{"formula": "La2YCl3", "sg": "C2/m", "xc": "HSE06+D3(BJ)", "formation energy per atom [eV/atom]": -1.68}
{"formula": "CaMgVI₆", "sg": "#149", "case": "under biaxial strain of +1% in the (0001) plane", "xc": "LDA", "largest single-site spin moment (m_max) [μB]": 2.485}